Within r²SCAN+rVV10, InBa4I3(111) surface (P2/c, monoclinic) is found to have an E_surf of 0.40 J/m^2.

Bi3InBa2(100) surface (Pnma, orthorhombic) was studied in DFT-r2SCAN, where its E_surf equals 0.32 J/m^2.

Within DFT-r2SCAN, Ta8Rh7LuSr16O48(101) surface (I4/m, tetragonal) is found to have an E_surf of 1.70 J/m^2.

Within DFT-r2SCAN, CuGeAsS(021) surface (Cc, monoclinic) (remark: may be polar) is found to have an E_surf of 0.55 J/m^2.

Within DFT-r2SCAN, GaBi11F36(111) surface (C2, monoclinic) is found to have an E_surf of 0.48 J/m^2.

The (013) surface of Mg6GaGe2 (Immm) was studied in DFT-r2SCAN, where its E_surf equals 0.69 J/m^2.

Within r²SCAN+rVV10, SnHgCuAgSe4(001) surface (I-4, tetragonal) is found to have an E_surf of 0.51 J/m^2.

The (10-1) surface of Zr6Ni2N (C2/m) (no spin) was studied in DFT-PBEsol, where its E_surf equals 1.94 J/m^2.

Within DFT-r2SCAN, cubic trivanadium silicide(111) surface is found to have an E_surf of 2.60 J/m^2.

Mn2Sc(112) surface (Cmcm, orthorhombic) was studied in DFT-r2SCAN, where its E_surf equals 1.71 J/m^2.

Within DFT-r2SCAN, Ga3Ru(100) surface (P4_2/mnm, tetragonal) (remark: may be polar) is found to have an E_surf of 1.55 J/m^2.

The (001) facet of CaHI (calcium hydride iodide) (P4/nmm, tetragonal) was studied in r²SCAN+rVV10, where its E_surf equals 0.12 J/m^2.

Pd13B2(011) surface (P-1, triclinic) was studied in RPBE, where its E_surf equals 1.19 J/m^2.

Within r²SCAN+rVV10, beta-tetraphosphorus pentasulfide(120) surface is found to have an E_surf of 0.17 J/m^2.

Within DFT-r2SCAN, Bi2AgY(001) surface (P4/nmm, tetragonal) is found to have an E_surf of 0.54 J/m^2.

Within r²SCAN+rVV10, GaCuSr(111) surface (P2_13, cubic) is found to have an E_surf of 1.09 J/m^2.